Computed values

cubic Mn2CoZn in F-43m
functional: OFR2
remark: doubtful: it includes the strain energy of another functional's geometry
enthalpy of formation: 0.12 eV per atom

tetragonal ordered Cd0.5Zn0.5S in I-42d
functional: vdW-DF-cx
remark: doubtful: it includes the strain energy of another functional's geometry
enthalpy of formation: -0.81 eV per atom

triclinic K3ScH4F2 in P-1
functional: HSE
enthalpy of formation: -1.38 eV per atom

Pb2SnSSe2 in Imm2
functional: r²SCAN
enthalpy of formation: -0.58 eV per atom

monoclinic ordered GaTe0.5Se0.25S0.25 in Pm
functional: SCAN
remark: doubtful: it includes the strain energy of another functional's geometry
enthalpy of formation: -0.50 eV per atom

cubic CsBaIrH6 in F-43m
functional: WC
remark: doubtful: it includes the strain energy of another functional's geometry
enthalpy of formation: -0.51 eV per atom

ZnGeAs2 in Ama2
functional: HSE
remark: doubtful: it includes the strain energy of another functional's geometry
enthalpy of formation: -0.20 eV per atom
lab value: ZnGeAs2 (I-42d): formation enthalpy -73.2 kJ/mol

Na4MgZnCl4Br4 in Immm
functional: GGA-PBEsol
enthalpy of formation: -1.62 eV per atom